With DFT-r2SCAN, we obtain for the (0 0 1) facet of strontium calcium silicide (Sr$_{4}$CaSi$_{3}$) in I4/mcm, no. 140 a specific surface energy of 0.78 J m-2.

With DFT-r2SCAN, we obtain for BaSn$_{3}$ intermetallic in P6$_{3}$/mmc, no. 194 a rigidity modulus of 16 GPa and an elastic modulus (E) of 40 GPa.

Calculations on rhombohedral Al$_{4}$C$_{3}$ with r2SCAN+rVV10 yield a r2SCAN-BTE phonon thermal conductivity at 300 K, maximised over all directions of 29.50 W/m·K and a relative increase in κ$_{ph}$ at T = 300 K with all elements monoisotopic (r²SCAN including dispersion forces) of 0.18 %.

Calculations on the (10-1) surface of Nb2V3Si4 in P21/c with DFT-r2SCAN yield a specific surface energy of 2.26 J m-2.

With DFT-r2SCAN, we obtain for Na$_{2}$CN$_{2}$ in I4/mmm, no. 139 a magnetic moment per atom of 0.00 μB per atom.

With HSE06 with spin-orbit coupling where it matters, at 300 K, we obtain for orthorhombic AgInS$_{2}$ a HSE06 electron DOS mass of 0.17 m0.

With r2SCAN, of the electrons alone, at long wavelengths, we obtain for barium germanide (BaGe$_{2}$) in Pnma, no. 62 a birefringence of 0.106 and a refr. index of 3.396.

With DFT-r2SCAN, we obtain for dysprosium ruthenium telluride (Dy$_{5}$Ru$_{2}$Te$_{2}$) in Cmcm, no. 63 a ρ of 9.11 g/cm³, a ΔE vs. competing phases of 43 meV/atom and a total DOS at the Fermi energy of 0.74 per eV per atom.

With r2SCAN+rVV10, we obtain for ordered Cs$_{0.5}$Rb$_{0.5}$O$_{3}$ in I4/mcm, no. 140 (remark: the magnetic order is undecided) a maximum magnetic moment on an individual atom of 0.30 μB, a saturation magnetic polarisation J$_{s}$ of 0.08 T and a lowest energy among non-FM spin configurations, referenced to FM of 0.0 meV per magnetic atom.

Calculations on Li$_{4}$Fe(As$_{3}$O$_{9}$)$_{2}$·4H$_{2}$O in P$\bar{1}$, no. 2 (temperature: 300) with Boltzmann equation in the hybrid HSE06 yield an average phonon linewidth as a percentage of frequency at 300 K from a BTE calculation at the HSE06 level of 6.99 % and an off-diagonal share of the lattice thermal conductivity at 300 K in an HSE06 BTE calculation of 47.85 %.

With Boltzmann equation in r2SCAN, we obtain for MgHg2CdTe4 in I-42m a wave-like tunneling fraction of the lattice thermal conductivity at 300 K from the Boltzmann transport equation with r2SCAN of 10.11 %, a max/min LTC anisotropy at 300 K (DFT-r2SCAN + BTE) of 1.43, a κ$_{lat}$ along the lowest-conductivity axis (T = 300 K, BTE, r²SCAN) of 0.63 W/m·K, a mean phonon Γ/ω at 300 K (r2SCAN BTE) of 5.27 % and a mean phonon thermal conductivity at 300 K calculated with the r2SCAN functional of 0.809 W/m·K.

With r2SCAN+rVV10, we obtain for Sr$_{3}$Ge$_{2}$O$_{7}$ in P2$_{1}$/c, no. 14 a rigidity modulus of 36 GPa and an elastic modulus (E) of 94 GPa.

Calculations on lithium tin selenide (Li$_{2}$Sn$_{2}$Se$_{3}$) in C2/c, no. 15 with DFT-r2SCAN yield a ρ of 4.60 g/cm³, a ΔE vs. competing phases of 45 meV/atom and an energy of cohesion of 3.29 eV per atom.

With r2SCAN+rVV10, we obtain for the (40-1) surface of InSn2S4 in C2/m (remark: perhaps lowered by a distortion) a specific surface energy of 0.19 J m-2.

With DFT-r2SCAN, we obtain for cesium neodymium zinc telluride (CsNdZnTe$_{3}$) in Cmcm, no. 63 a bulk modulus B of 19 GPa.

Calculations on lanthanum niobium tungsten oxide (La$_{7}$Nb$_{3}$W$_{4}$O$_{30}$) in P$\bar{1}$, no. 2 with DFT-HSE06 yield a V/N of 13.2 Å³/atom.

Calculations on bismuth vanadium oxide (Bi$_{24}$V$_{2}$O$_{41}$) in P222, no. 16 with PBEsol, for one domain at 0 K yield an absolute c-axis piezoelectric strain coefficient d$_{33}$ of 0.0 pC/N.

Calculations on the (1 1 3) facet of Co$_{8}$Pt$_{3}$ intermetallic in C2/m, no. 12 with DFT-r2SCAN yield a specific surface energy of 1.93 J m-2.

With Boltzmann equation in r2SCAN, we obtain for CdGa$_{4}$As$_{4}$S in R3m, no. 160 a wave-like tunneling fraction of the lattice thermal conductivity at 300 K from the Boltzmann transport equation with r2SCAN of 0.70 %, a max/min LTC anisotropy at 300 K (DFT-r2SCAN + BTE) of 2.05, a κ$_{lat}$ along the lowest-conductivity axis (T = 300 K, BTE, r²SCAN) of 9.46 W/m·K, a mean phonon Γ/ω at 300 K (r2SCAN BTE) of 0.68 % and a mean phonon thermal conductivity at 300 K calculated with the r2SCAN functional of 16.06 W/m·K.

Calculations on actinium nitride (AcN) in P6$_{3}$mc, no. 186 with Kwant, on bands from HSE06 with spin-orbit coupling (remark: or more, for an indirect gap, without phonons) yield a tunneling resistance-area product (RA) at zero bias of 5 log₁₀ of Ω cm².

Calculations on the (0001) facet of gadolinium nickel boride (Gd$_{3}$Ni$_{7}$B$_{2}$) in P6$_{3}$/mmc, no. 194 with DFT-r2SCAN yield a specific surface energy of 1.48 J m-2.

With r2SCAN, quasi-harmonic to first order, we obtain for ordered Ge$_{0.125}$Si$_{0.875}$ in P$\bar{4}$3m, no. 215 a r²SCAN orientation-averaged coefficient of linear thermal expansion at 300 K of 3.4 ppm/K, a linear thermal expansivity α averaged from 300 K to 1000 K using the r2SCAN meta-GGA of 4.4 ppm/K, an average Grüneisen parameter at 300 K (r2SCAN) of 0.57 and an α$_{V}$ B$_{T}$ (300 K, r²SCAN) of 0.93 MPa/K.

Calculations on rubidium arsenide (Rb$_{2}$As$_{3}$) in Fmmm, no. 69 with r2SCAN+rVV10 yield a bulk modulus B of 16 GPa.

Calculations on scandium molybdenum nitride (Sc$_{5}$MoN$_{6}$) in P$\bar{1}$, no. 2 with DFT-r2SCAN yield a magnetic moment per atom of 0.00 μB per atom.